formula; space group; method; result
triclinic C12H14Cu3N16O6; P-1, triclinic; r2SCAN+rVV10; "Curie point 11 K; magnetic transition temperature (MFA) 64 K; Curie-Weiss temperature θCW 53 K; energy span of the magnon dispersion 79 meV"
Mg3Rh4Ge; P4/mmm; r²SCAN; "absorption cross section per unit volume of a small sphere in water from 400 to 700 nm 19 μm²/μm³; absorption cross section per unit volume of a small sphere in water from 700 to 1350 nm 7.1 μm²/μm³"